Computed values

Within PBEsol, aluminum at the indium position in InCdSc₆ [P6̄m2] (1 out of 6) is found to have a lattice constant a of 6.321 Å, a lattice constant c of 5.109 Å, a mean distance from the doped site to its 12 nearest neighbours of 3.101 Å and a change in volume per atom of -0.497 %.